HSE06@PBE predicts that the monoclinic In₃Ga₂AlP₆ (100) surface (C2, No. 5) (12.0 Å film) has a calculated VBM–CBM gap of 1.9 eV. PBE predicts that the monoclinic NaBiO₂ (001) surface (P2₁/m, No. 11) (19.4 Å film) (remark: doubtful: the cells may differ in a second way, such as a distortion that only some of them made, so their differences needn't come from the stated change) has a specific surface energy of -0.5 J m-2.